Calculated properties

- HfZrO4 (Pc), Y on Zr's site next to interstitial H, polar orthorhombic phase, Hf and Zr in alternate (001) planes, charge -2: DFT (r2SCAN) (remark: such values missed their lab check) O 1s BE shift vs. defect-free bulk in the initial-state approximation (single atom 3.1 Å from the defect centre, higher-valued of 2 environments at this distance) -0.16 eV, initial-state shift in O 1s core-electron binding energy (ΔCEBE) from its perfect-crystal value, for a single atom 3.2 Å from the defect center -0.53 eV, initial-state shift in O 1s core-electron binding energy (ΔCEBE) from its perfect-crystal value, for a single atom 3.3 Å from the defect center -0.44 eV, initial-state O 1s core-level shift (CLS, binding-energy scale) from the perfect lattice for one atom in the shell 3.4 Å from the defect center, ranked 3rd of the shell's 3 site classes by decreasing value -0.55 eV, initial-state O 1s core-level binding energy shift relative to the pristine crystal for an atom 3.4 Å from the defect center (2nd highest value among 3 inequivalent site types at that distance) -0.38 eV, initial-state O 1s BE shift vs. pristine bulk (one atom at 3.4 Å from the defect center, highest-valued of 3 distinct environments there) -0.10 eV
- H loss from SiH₃N(CH₃)₂* to give SiH₂N(CH₃)₂* and H* on the Si-terminated (112) facet of tetragonal-phase MoSi₂ already carrying 6.5 Br adatoms per nm², surface cell area 1.24 nm²: r2SCAN+rVV10//rev-vdW-DF2 (remark: the same calculation in rev-vdW-DF2 missed its lab check on clean surfaces' barriers; the layer has a lower arrangement that the search missed; the surface itself rearranges) ETS relative to the gas-phase reactant 0.53 eV, ΔEa,app (covered − clean), with gas-phase reference states 1.44 eV
- hafnium monocarbide (HfC) (Fm-3m, #225), Ca atom occupying a Hf lattice site (CaHf): PBEsol on r2SCAN geometries (remark: not checked against measurements) heat of solution of calcium (references: bulk Ca and bulk Hf) 4.53 eV
- WCl5 adsorbed on Si(100)-(2×1), with one NH2 and one H on each dimer, and every NH2 on the same side of the row, coverage 0.85 per nm², intact: HSE06-D3//r2SCAN+rVV10 (remark: not checked against measurements; the gap nearly closes, so it's sensitive to the cell and method) adsorption energy, negative when adsorption is favourable -1.87 eV